Computed values

Within DFT-HSE06, CaO6SrTi2 in Pmn2_1, #31 is found to have a computed band gap of 3.72 eV.
MoPtSi3Ti in Amm2, #38 was studied in DFT-PBEsol, where its density of states within about 0.2 eV of the Fermi level equals 0.576 states/eV per atom.